| compound | symmetry | system | functional | remark | result |
|---|---|---|---|---|---|
| (101)-oriented α-cristobalite SiO2 with a single-silanol surface concentration of 4.9 × 10¹⁴ cm⁻² | - | S atom (in C7H12HfNS; bonded to H and Hf; accepting an H bond from O, donating an H bond to O) of the adsorbed product of the step O-Hf(C5H5)(NMe2)2* + H2S → O-Hf(C5H5)(NMe2)(SH)* + HNMe2 (earlier: HfCp(NMe2)3 binds at O-H and loses NMe2 as HNMe2), θ = 0.61 nm⁻² | r2SCAN ΔSCF on r2SCAN+rVV10 geometries | its lab check passed, but had no case like this; the product may have lower forms | BE(S 2p3/2) relative to E_vac of the surface prior to adsorption (single-line experimental calibration) 167.86 eV |
| a free-standing (100) film of 8 cation layers cut from polar orthorhombic (Pca21) HfO2 | - | polar axis c, with 2 H2O taken up on each face per 25 Å² cell | r2SCAN+rVV10 | not checked against measurements; sensitive to the arrangement of H | abs(E_vac(top face) − E_vac(bottom face)) 0.01 eV; change in ionization potential relative to the bare film (from the bulk VBM, averaged over both surfaces) -1.79 eV |
| amorphous Ga-Zn-O with Ga:Zn = 5:1 | - | Ga atom (neighbours O at 1.86, 1.92, 1.92, 2.04 and 2.13 Å; nearest metal Zn at 3.02 Å; 4.85 Å from the defect) at an O vacancy (charge +1; the missing O was bonded to 3 Ga; nearest metals Ga at 1.6 Å, Ga at 2.7 Å, Ga at 2.8 Å, Ga at 3.1 Å and Ga at 3.4 Å) | HSE06 on r2SCAN geometries | a learned potential made the glass; this form is never the stable one in HSE06 | integrated s spin density within the atom's PAW sphere 0.003 electrons; p-electron spin moment of the atom within its PAW sphere 0.002 electrons; local d spin magnetization in the PAW sphere 0.001 electrons |
| the aqueous cleavage of the Zr-O bond of Zr(OH)3-OZr(OH)3 (a cluster model of ZrO2) by water (helped by NH3) | - | 3 further explicit waters, etchant at 1 mol/L, hydrolysis | ωB97M-V/SMD//B3LYP-D4 | this method missed its lab check; includes the metal's uptake of water; the metal may hold too few waters; forms with a further bridge, which can be much lower, were left out | relative electronic energy of the pre-reactive complex (separated reactants set to zero) -153.2 kJ/mol; TS electronic energy relative to free reactants (Zr-O bond breaking) -112.5 kJ/mol; E_el(product complex) − E_el(separated reactants) -110.1 kJ/mol |
| gas-phase reaction [Sc(SiH3)3]2 → 2 Sc(SiH3)3 | - | - | r2SCAN-D4//PBE0-D3(BJ) | not checked against measurements | dissociation enthalpy at 298 K 370.1 kJ/mol |
| Pca2₁ HfO2 with 6.25% Cd on cation sites, compensated by vacancies on 3.12% of O sites | - | zero pressure, one Hf30Cd2O62 SQS | r2SCAN+rVV10 | - | average Bader charge of Cd 1.32 e; average Bader charge of Hf 2.72 e; average Bader charge of O -1.36 e |
| interstitial H near the interface of amorphous Al2O3 on amorphous SiO2 | - | 4.9 Å into the amorphous Al2O3 from interface 2, bonded to 1 O at charge +1, bonded to 2 Al at charge -1 | r2SCAN | one site in one model; a metastable level in HSE06; includes a wider rearrangement of the stack; the H stays a proton, with its electrons on the stack's own atoms; not converged with the cell's size; the same calculation in HSE06 missed its lab check | ε(0/-1) − E_VBM, a-Al2O3 1.20 eV |
| cubic RuAl (ruthenium aluminide) | Pm-3m, cubic | step along [011] on the Al-terminated (100) surface, unreconstructed, one layer high, from the vicinal (6 -1 1) surface with terraces 12.6 Å wide, third lowest-energy edge termination in PBEsol at midway chemical potentials, whose least coordinated atom is Al with 7 neighbours, with 1 fewer Al atom per period than the crystal and its terraces would have | r2SCAN+rVV10 on rescaled PBEsol geometries | this method missed its lab check; run without spin, though a magnetic state lies lower | ledge energy per edge period with μ at the mean of its pure-element bounds 2362 meV; ledge energy per unit length at the centre of the chemical potential window set by the pure elements 560.4 meV/Å; formation energy per step period at the chemical potential of elemental ruthenium 1662 meV; formation energy per step period at the chemical potential of elemental aluminum 3062 meV |
| reaction H2S(g) → SH(g) + H(g) | - | - | B2GP-PLYP-D3(BJ)//ωB97X-D3(BJ) | not checked against measurements | 0 K bond dissociation energy 3.73 eV |
| interstitial H near the interface of amorphous HfO2 on amorphous InGa3Zn2O8 | - | 0.6 Å into the amorphous InGa3Zn2O8 from interface 2, bonded to 1 O at charge +1, bonded to 1 Ga + 1 Hf at charge -1 | HSE06 | one site in one model; this method missed its lab check | effective Hubbard correlation energy U of the defect at charge 0 -4.50 eV |
| gaseous Zr(OMe)4(OH2) | - | - | PBE0-D3(BJ) | - | d_min(Zr-O), central atom to ligand 1.931 angstrom; longest Zr-O bond length, centre to ligand 2.442 angstrom; IAO charge on the central Zr 1.63 e; net Bader charge on the Zr center 2.65 e |
| cubic Al (aluminum) | Fm-3m, cubic | interstitial H paired with Ti substituting for Al, cell with 108 lattice sites, defect–defect distance 1.80 Å, 3 bridging host atoms, H 3-fold coordinated to Al | RPBE on rescaled r2SCAN geometries | not checked against measurements; takes r2SCAN's k-mesh correction, which is too large for this functional | binding energy E_b (positive values indicate an attractive interaction) 0.219 eV |